Computed values

BEEF-vdW predicts that Ti2Ru in I4/mmm has a density of states within about 0.2 eV of the Fermi level of 1.011 states/eV per atom and a mean Fermi velocity of 2.931 10⁵ m/s.
HSEsol predicts that In4B4P2Sb3As3 in Fmm2 has a calculated band gap of 0.0 eV.
DFT-PBEsol predicts that CuPd₂Ta in No. 139 has a density of states within about 0.4 eV of the Fermi level of 0.505 states/eV per atom.
hybrid DFT (HSE06) gives Ca₃Sr₃As₄P₂ in No. 189 a calculated widest gap near the Fermi level of 0.759 eV and a calculated gap between filled and empty levels of 0.759 eV.
HSEsol gives Zn₄CdSe₄Te(100) in No. 44 (8.2 Å thick) an electron affinity of 3.7 eV.
DFT-PBEsol predicts that Fe2Si in P4/mmm has a density of states within about 0.2 eV of the Fermi level of 0.688 states/eV per atom, a spin polarisation near the Fermi level of 47.25 % and a largest spin moment on one atom of 2.649 μB.
DFT-PBEsol gives Ir₂BaBAs(100) in No. 107 (7.9 Å thick) a surface energy of 1.4 J/m².
GAM predicts that the neutral Nᵢ defect in In₈Mg₄Ba in No. 12 (26 atoms per supercell) has a density of states within about 0.4 eV of the Fermi level of 0.407 states/eV per atom.